Simulation summary

Compound; Space group; Case; Theory; Volume [Å³ per atom]
GaNiCr4C2; P-6m2; -0.75% [11-20] uniaxial strain; GGA-PBEsol; 10.3